| Crystal | Symmetry | System | Method | Remark | Result |
|---|---|---|---|---|---|
| scandium trialuminide | Pm$\bar{3}$m, No. 221 | free-standing (111) slab, 1.18 nm thick,, 5 atomic planes, ordered array of 3.5 F adatoms per nm² on the upper surface, at 300 K, current flow in the [10$\bar{1}$] direction | r²SCAN | not checked against measurements | ballistic conductance per width (Fermi level shifted by -0.2 eV) 5.20 G₀/nm; ballistic conductance per width (Fermi level shifted by -0.1 eV) 4.33 G₀/nm; ballistic conductance per width (Fermi level shifted by +0.1 eV) 4.26 G₀/nm; ballistic conductance per width (Fermi level shifted by +0.2 eV) 4.39 G₀/nm |
| cobalt disilicide | Fm$\bar{3}$m, No. 225 | free-standing (111) slab, 1.53 nm thick,, [1$\bar{2}$1] transport at 300 K, 15 atomic layers, two Si-terminated surfaces with an as-cut outer Si–Co interlayer distance of 0.77 Å | r²SCAN | not checked against measurements | ballistic conductance per width 15.6 G₀/nm; ballistic conductance per cross-sectional area 0.790 ×10¹⁵ S/m²; ratio to the bulk's ballistic conductance per area 0.973; ratio to the bulk's conductivity (at the same constant relaxation time) 0.813 |
| tungsten disilicide | I4/mmm, No. 139 | free-standing (110) slab, 0.68 nm thick,, 3 atomic planes, ordered array of 5.6 O adatoms per nm² on the upper surface, at 300 K, current flow in the [1$\bar{1}$0] direction | RPBE on rescaled r2SCAN geometries | not checked against measurements | ballistic conductance per width 6.07 G₀/nm; ballistic conductance per cross-sectional area 0.683 ×10¹⁵ S/m²; ratio to the bulk's ballistic conductance per area 5.14; ratio to the bulk's conductivity (at the same constant relaxation time) 2.54; ratio to the clean film's ballistic conductance (along the same crystal direction) 0.830 |
| molybdenum phosphide | P$\bar{6}$m2, No. 187 | free-standing (0001) slab, 0.8 nm thick,, 5 atomic layers, Mo-terminated on both sides, ordered N adlayer of 5.5 atoms/nm² on the top surface, T = 300 K, transport along [1$\bar{1}$00] | r²SCAN | not checked against measurements | ballistic conductance per width 4.13 G₀/nm; ballistic conductance per cross-sectional area 0.403 ×10¹⁵ S/m²; ratio to the bulk's ballistic conductance per area 0.679; ratio to the bulk's conductivity (at the same constant relaxation time) 0.248 |
| molybdenum | Im$\bar{3}$m, No. 229 | free-standing (100) slab, 3 nm thick,, 19 monolayers, 300 K, transport along [001] | RPBE on rescaled r2SCAN geometries | not checked against measurements | ballistic conductance per width (Fermi level shifted by -0.2 eV) 32.9 G₀/nm; ballistic conductance per width (Fermi level shifted by -0.1 eV) 30.0 G₀/nm; ballistic conductance per width (Fermi level shifted by +0.1 eV) 32.1 G₀/nm; ballistic conductance per width (Fermi level shifted by +0.2 eV) 35.6 G₀/nm |
| ruthenium aluminide | Pm$\bar{3}$m, No. 221 | free-standing (110) slab, 1.9 nm thick,, 9 atomic planes, ordered array of 7.9 F adatoms per nm² on the upper surface, at 300 K, current flow in the [001] direction | PBEsol on rescaled r2SCAN geometries | not checked against measurements | ballistic conductance per width 29.0 G₀/nm; ballistic conductance per cross-sectional area 1.19 ×10¹⁵ S/m²; ratio to the bulk's ballistic conductance per area 0.926; ratio to the bulk's conductivity (at the same constant relaxation time) 0.716 |
| copper dialuminide | I4/mcm, No. 140 | free-standing (110) slab, 1.84 nm thick,, atomic layers: 17, termination: Al on both faces, as-cut spacing to next Al layer: 1.35 Å, adsorbate: ordered H on top face, coverage: 4.9 atoms/nm², temperature: 300 K, transport direction: [1$\bar{1}$$\bar{1}$] | RPBE on rescaled r2SCAN geometries | not checked against measurements | ballistic conductance per width (Fermi level shifted by -0.2 eV) 17.0 G₀/nm; ballistic conductance per width (Fermi level shifted by -0.1 eV) 16.6 G₀/nm; ballistic conductance per width (Fermi level shifted by +0.1 eV) 16.2 G₀/nm; ballistic conductance per width (Fermi level shifted by +0.2 eV) 15.1 G₀/nm |
| VSi2 | P6222 | free-standing 0.63 nm thick (0001) film, 3 atomic layers, 300 K, current along [10-10] | r²SCAN | not checked against measurements; magnetic here, unlike the bulk, perhaps spuriously | ballistic conductance per width (Fermi level shifted by -0.2 eV) 1.63 G₀/nm; ballistic conductance per width (Fermi level shifted by -0.1 eV) 1.78 G₀/nm; ballistic conductance per width (Fermi level shifted by +0.1 eV) 2.63 G₀/nm; ballistic conductance per width (Fermi level shifted by +0.2 eV) 3.58 G₀/nm |
| NiSi2 | Fm-3m | free-standing 1.79 nm thick (100) film, 13 atomic layers, both faces Si-terminated, 300 K, current along [011] | r²SCAN | not checked against measurements | ballistic conductance per width (Fermi level shifted by -0.2 eV) 13.8 G₀/nm; ballistic conductance per width (Fermi level shifted by -0.1 eV) 13.5 G₀/nm; ballistic conductance per width (Fermi level shifted by +0.1 eV) 14.6 G₀/nm; ballistic conductance per width (Fermi level shifted by +0.2 eV) 15.5 G₀/nm |
| ZrN | Fm-3m | free-standing 0.23 nm thick (100) film, 1 atomic layer, 300 K, current along [011] | RPBE on rescaled r2SCAN geometries | not checked against measurements; a slightly lower magnetic state may exist | ballistic conductance per width (Fermi level shifted by -0.2 eV) 3.32 G₀/nm; ballistic conductance per width (Fermi level shifted by -0.1 eV) 3.98 G₀/nm; ballistic conductance per width (Fermi level shifted by +0.1 eV) 4.96 G₀/nm; ballistic conductance per width (Fermi level shifted by +0.2 eV) 5.41 G₀/nm |
| iridium | Fm$\bar{3}$m, No. 225 | free-standing (111) slab, 1.78 nm thick,, 8 atomic planes, ordered array of 7.8 O adatoms per nm² on the upper surface, at 300 K, current flow in the [1$\bar{2}$1] direction | PBEsol on rescaled r2SCAN geometries | not checked against measurements | ballistic conductance per width 32.7 G₀/nm; ballistic conductance per cross-sectional area 1.43 ×10¹⁵ S/m²; ratio to the bulk's ballistic conductance per area 0.708; ratio to the bulk's conductivity (at the same constant relaxation time) 0.522; ratio to the clean film's ballistic conductance (along the same crystal direction) 0.855 |
| rhodium | Fm$\bar{3}$m, No. 225 | free-standing (111) slab, 2.2 nm thick,, 10 monolayers, 300 K, transport along [10$\bar{1}$] | PBEsol + non-self-consistent spin-orbit coupling on rescaled r2SCAN geometries | not checked against measurements; functionals differ widely on its moments | ballistic conductance per width 53.4 G₀/nm; ballistic conductance per cross-sectional area 1.90 ×10¹⁵ S/m²; ratio to the bulk's ballistic conductance per area 0.831; ratio to the bulk's conductivity (at the same constant relaxation time) 0.656 |
| osmium | P6$_{3}$/mmc, No. 194 | free-standing (0001) slab, 0.65 nm thick,, 3 monolayers, 300 K, transport along [11$\bar{2}$0] | r²SCAN | not checked against measurements | ballistic conductance per width (Fermi level shifted by -0.2 eV) 10.2 G₀/nm; ballistic conductance per width (Fermi level shifted by -0.1 eV) 11.8 G₀/nm; ballistic conductance per width (Fermi level shifted by +0.1 eV) 12.6 G₀/nm; ballistic conductance per width (Fermi level shifted by +0.2 eV) 12.7 G₀/nm |
| titanium nitride | Fm$\bar{3}$m, No. 225 | free-standing (100) slab, 0.64 nm thick,, 3 atomic planes, ordered array of 5.6 N adatoms per nm² on the upper surface, at 300 K, current flow in the [001] direction | RPBE on rescaled r2SCAN geometries | not checked against measurements | ballistic conductance per width 6.85 G₀/nm; ballistic conductance per cross-sectional area 0.828 ×10¹⁵ S/m²; ratio to the bulk's ballistic conductance per area 0.754; ratio to the bulk's conductivity (at the same constant relaxation time) 0.582; ratio to the clean film's ballistic conductance (along the same crystal direction) 0.785 |
| cobalt aluminide | Pm$\bar{3}$m, No. 221 | free-standing (100) slab, 0.42 nm thick,, thickness 3 atomic layers, two Al-terminated surfaces, T = 300 K, I ∥ [010] | RPBE on rescaled PBEsol geometries | not checked against measurements | ballistic conductance per width (Fermi level shifted by -0.2 eV) 4.77 G₀/nm; ballistic conductance per width (Fermi level shifted by -0.1 eV) 5.03 G₀/nm; ballistic conductance per width (Fermi level shifted by +0.1 eV) 6.19 G₀/nm; ballistic conductance per width (Fermi level shifted by +0.2 eV) 6.70 G₀/nm |
| rhodium aluminide | Pm$\bar{3}$m, No. 221 | free-standing (100) slab, 0.74 nm thick,, thickness 5 atomic layers, two Al-terminated surfaces, T = 300 K, I ∥ [010] | PBEsol on rescaled r2SCAN geometries | not checked against measurements; functionals differ widely on its moments | ballistic conductance per width 8.09 G₀/nm; ballistic conductance per cross-sectional area 0.844 ×10¹⁵ S/m²; ratio to the bulk's ballistic conductance per area 1.75; ratio to the bulk's conductivity (at the same constant relaxation time) 0.916 |
| tantalum phosphide | I4$_{1}$md, No. 109 | free-standing (112) slab, 0.43 nm thick,, asymmetric slab of 4 atomic layers, Ta-terminated top surface, T = 300 K, transport along [1$\bar{1}$0] | PBEsol + non-self-consistent spin-orbit coupling on rescaled r2SCAN geometries | not checked against measurements; very sensitive to the Fermi level | ballistic conductance per width 0.372 G₀/nm; ballistic conductance per cross-sectional area 0.0668 ×10¹⁵ S/m²; ratio to the bulk's ballistic conductance per area 1.75; ratio to the bulk's conductivity (at the same constant relaxation time) 0.963 |
| molybdenum disilicide | I4/mmm, No. 139 | free-standing (110) slab, 0.23 nm thick,, 1 monolayer, 300 K, transport along [1$\bar{1}$0] | RPBE on rescaled r2SCAN geometries | not checked against measurements | ballistic conductance per width (Fermi level shifted by -0.2 eV) 4.43 G₀/nm; ballistic conductance per width (Fermi level shifted by -0.1 eV) 4.83 G₀/nm; ballistic conductance per width (Fermi level shifted by +0.1 eV) 5.31 G₀/nm; ballistic conductance per width (Fermi level shifted by +0.2 eV) 5.11 G₀/nm |
| Al1 Mo3 | Pm$\bar{3}$n, No. 223 | free-standing (111) slab, 0.46 nm thick,, thickness 7 atomic layers, two Al-terminated surfaces, T = 300 K, I ∥ [10$\bar{1}$] | PBEsol + non-self-consistent spin-orbit coupling on rescaled r2SCAN geometries | not checked against measurements | ballistic conductance per width (Fermi level shifted by -0.2 eV) 1.18 G₀/nm; ballistic conductance per width (Fermi level shifted by -0.1 eV) 2.00 G₀/nm; ballistic conductance per width (Fermi level shifted by +0.1 eV) 2.43 G₀/nm; ballistic conductance per width (Fermi level shifted by +0.2 eV) 2.41 G₀/nm |
| Ru | P63/mmc | free-standing 1.22 nm thick (11-20) film, 9 atomic layers, 300 K, current along [1-100] | PBEsol + non-self-consistent spin-orbit coupling on rescaled r2SCAN geometries | not checked against measurements; functionals differ widely on its moments | ballistic conductance per width 11.0 G₀/nm; ballistic conductance per cross-sectional area 0.703 ×10¹⁵ S/m²; ratio to the bulk's ballistic conductance per area 0.499; ratio to the bulk's conductivity (at the same constant relaxation time) 0.184 |
| niobium | Im$\bar{3}$m, No. 229 | free-standing (111) slab, 0.67 nm thick,, 7 monolayers, 300 K, transport along [10$\bar{1}$] | r²SCAN | not checked against measurements; magnetic here, unlike the bulk, perhaps spuriously; functionals differ widely on its moments | ballistic conductance per width (Fermi level shifted by -0.2 eV) 5.99 G₀/nm; ballistic conductance per width (Fermi level shifted by -0.1 eV) 4.44 G₀/nm; ballistic conductance per width (Fermi level shifted by +0.1 eV) 4.87 G₀/nm; ballistic conductance per width (Fermi level shifted by +0.2 eV) 4.75 G₀/nm |
| CoSi | P213 | free-standing 0.44 nm thick (100) film, 8 atomic layers, both faces Co/Si-terminated and cut 0.87 Å above the next Co/Si layer, 300 K, current along the less conductive in-plane <100> axis | PBEsol + non-self-consistent spin-orbit coupling on rescaled r2SCAN geometries | not checked against measurements; the relaxation wasn't fully converged; functionals differ widely on its moments | ballistic conductance per width 1.90 G₀/nm; ballistic conductance per cross-sectional area 0.336 ×10¹⁵ S/m²; ratio to the bulk's ballistic conductance per area 4.53; ratio to the bulk's conductivity (at the same constant relaxation time) 5.73 |
| Al1 Pt1 | P2$_{1}$3, No. 198 | free-standing (111) slab, 1.13 nm thick,, 16 atomic layers thick, inequivalent surfaces, Pt termination on top, cleaved 0.87 Å above the next Al plane, current in the [10$\bar{1}$] direction at 300 K | r²SCAN | not checked against measurements | ballistic conductance per width 3.04 G₀/nm; ballistic conductance per cross-sectional area 0.209 ×10¹⁵ S/m²; ratio to the bulk's ballistic conductance per area 1.07; ratio to the bulk's conductivity (at the same constant relaxation time) 0.576 |
| tantalum | Im$\bar{3}$m, No. 229 | free-standing (100) slab, 2.98 nm thick,, 18 monolayers, 300 K, transport along [011] | RPBE on rescaled r2SCAN geometries | not checked against measurements | ballistic conductance per width 49.2 G₀/nm; ballistic conductance per cross-sectional area 1.27 ×10¹⁵ S/m²; ratio to the bulk's ballistic conductance per area 0.753; ratio to the bulk's conductivity (at the same constant relaxation time) 0.659 |